{"compound": "Cs2Rh2NiS4", "system": "(110)-oriented film, ≈8-Å-thick layer with the outermost S substituted by Se, indices in the ordered crystal's lattice basis", "method": "BEEF-vdW", "average DOS within approximately ±0.2 eV of the Fermi level [states/eV per atom]": 0.890, "spin polarization P close to the Fermi level [%]": 2.18, "maximum site-projected spin moment [Bohr magnetons]": 0.499}
{"compound": "MgSc6Cu5", "space_group": "Cmmm", "system": "(010)-oriented surface, 6.9 Å thick", "method": "hybrid DFT (HSE06)", "computed VBM–CBM gap [eV]": 0.0}
{"compound": "Sc2Cu2Bi", "space_group": "P4/mbm", "system": "neutral V_{Cu}, supercell size: 30 atoms", "method": "r2SCAN+rVV10", "average DOS within approximately ±0.4 eV of the Fermi level [states/eV per atom]": 0.540}
{"compound": "cubic perovskite SrSiO3", "system": "Sn_{Si}, 1 out of 8", "method": "DFT (r2SCAN)", "ΔE_sub [eV]": 3.0}
{"compound": "In2Al3P4Sb", "space_group": "R3m", "system": "(11-20) surface, 4.1 Å film", "method": "sX-LDA", "computed minimum direct energy gap [eV]": 2.271}
{"compound": "MgFeRhPt", "space_group": "F-43m", "system": "(110)-oriented surface, 8.6 Å thick", "method": "DFT (PBEsol)", "specific surface energy [J/m²]": 1.7}
{"compound": "Mo6SnSe8 Chevrel phase", "system": "neutral V_{Mo}, 30-atom cell, μ_i = μ_i(pure element)", "method": "DFT (r2SCAN)", "formation energy E_f [eV]": 2.2}
{"compound": "Na2Nb2Se3S", "space_group": "P3m1", "system": "(11-20)-oriented surface, 7.0 Å thick", "method": "hybrid DFT (HSE06)", "remark": "doubtful: it includes the strain energy of another functional's geometry", "specific surface energy [J/m²]": 1.1}
{"compound": "Cd6SSe2Te3", "space_group": "Pmm2", "system": "neutral Te-on-Se antisite, 24-atom cell", "method": "hybrid DFT (HSE06)", "average nearest-neighbor outward relaxation at the defect site [Å]": 0.131, "max. displacement of host atoms [Å]": 0.145}
{"compound": "Ti2NbCN2", "space_group": "I4mm", "system": "(100)-oriented surface, 7.6 Å thick", "method": "hybrid DFT (HSE06)", "average DOS within approximately ±0.2 eV of the Fermi level [states/eV per atom]": 0.268}
{"compound": "CoAgAl2", "space_group": "Fm-3m", "system": "(110)-oriented surface, 8.5 Å thick", "method": "DFT (PBEsol)", "average DOS within approximately ±0.2 eV of the Fermi level [states/eV per atom]": 0.520}
{"compound": "Sr2Au6Ge3", "space_group": "P31m", "system": "In_{Au} (3-fold site), 1 out of 18", "method": "HSE12s", "average DOS within approximately ±0.4 eV of the Fermi level [states/eV per atom]": 0.339}
{"compound": "M'-YTaO4", "space_group": "P2/c", "system": "Sr substituting for Y, 1 in 4", "method": "optB88-vdW", "remark": "doubtful: the moment doesn't fit the electron count, so bands are partly filled on this k-mesh", "net spin magnetization integrated over the cell [Bohr magnetons]": 0.808, "maximum site-projected spin moment [Bohr magnetons]": 0.066}
{"compound": "PtNi2Cu3Al6", "space_group": "P4mm", "system": "Pd_{Ni} (site 1 of 2), 1 out of 8", "method": "DFT (r2SCAN)", "ΔE_sub [eV]": -0.3}
{"compound": "AgCo2GaF8", "space_group": "Cmmm", "system": "neutral V_{Co}, supercell size: 24 atoms", "method": "mTASK", "remark": "not the ground state", "net spin magnetization integrated over the cell [Bohr magnetons]": 11, "maximum site-projected spin moment [Bohr magnetons]": 3.261}
{"compound": "IrRh2Co4", "space_group": "C2/m", "system": "(100)-oriented surface, 12.7 Å thick", "method": "HSE12s", "remark": "doubtful", "work function [eV]": 4.2}
{"compound": "SrScAs", "space_group": "P4/nmm", "system": "(100) surface, 10.6 Å film", "method": "r2SCAN+D3(BJ)-ATM", "work function [eV]": 3.2}
{"compound": "In5N3P2", "space_group": "Cm", "system": "Sn_{In} (site 3 of 5), 1 out of 15", "method": "DFT (PBEsol)", "ΔE_sub [eV]": 0.2}
{"compound": "InGa5N2As4", "space_group": "Pm", "system": "Sb_{As} (site 3 of 4), 1 out of 8", "method": "DFT (r2SCAN)", "ΔE_sub [eV]": 0.9}
{"compound": "Sr2TiPd3As4", "space_group": "P-4m2", "system": "neutral Sr-on-Ti antisite, 40-atom cell", "method": "DFT (LDA)", "average DOS within approximately ±0.4 eV of the Fermi level [states/eV per atom]": 0.372}
{"compound": "cubic InN", "system": "Ni_{In}, x_Ni = 3.7%", "method": "DFT (r2SCAN)", "remark": "doubtful: the moment doesn't fit the electron count, so bands are partly filled on this k-mesh", "net spin magnetization integrated over the cell [Bohr magnetons]": 2.75, "maximum site-projected spin moment [Bohr magnetons]": 1.737}
{"compound": "β-RbCuC2", "system": "(110)-oriented surface, 9.5 Å thick", "method": "optB88-vdW", "computed minimum direct energy gap [eV]": 1.935}
{"compound": "BeCdSe2", "space_group": "Pna2_1", "system": "(100)-oriented surface, 10.1 Å thick", "method": "TASK", "ionization potential [eV]": 6.1}
{"compound": "Ba2Mg3Pt2", "space_group": "C2/m", "system": "(110)-oriented surface, 8.0 Å thick", "method": "DFT (r2SCAN)", "work function [eV]": 2.3}
{"compound": "Pd8As2P", "space_group": "C2/m", "method": "DFT (r2SCAN)", "volume [Å^3/atom]": 15}
{"compound": "AgZnGaSe3", "space_group": "Cm", "method": "DFT (PBEsol)", "volume [Å^3/atom]": 24}
{"compound": "SrMgPd", "space_group": "Pnma", "system": "(100)-oriented surface, 15.0 Å thick", "method": "DFT (r2SCAN)", "remark": "doubtful", "average DOS within approximately ±0.2 eV of the Fermi level [states/eV per atom]": 0.476}
{"compound": "Ta3WRu2", "space_group": "P4/mmm", "method": "r2SCAN+SOC", "average DOS within approximately ±0.2 eV of the Fermi level [states/eV per atom]": 0.686}
{"compound": "RhAuSn2", "space_group": "P-3m1", "system": "(10-10)-oriented surface, 10.8 Å thick", "method": "vdW-DF3-opt2", "remark": "doubtful: it includes the strain energy of another functional's geometry", "specific surface energy [J/m²]": 1.0}
{"compound": "ordered GaSe0.25S0.75", "space_group": "C2/m", "method": "PBEsol+D3(BJ)", "computed VBM–CBM gap [eV]": 1.4}
{"compound": "LaRu2Sb2", "system": "(101)-oriented film, thickness ≈ 8 Å, indices referred to the ordered cell", "method": "MS0", "average DOS within approximately ±0.2 eV of the Fermi level [states/eV per atom]": 0.791}
{"compound": "Ba2RhPdGa", "space_group": "P4/nmm", "system": "neutral V_{Ga}, supercell size: 30 atoms", "method": "hybrid DFT (HSE06)", "average DOS within approximately ±0.4 eV of the Fermi level [states/eV per atom]": 0.390}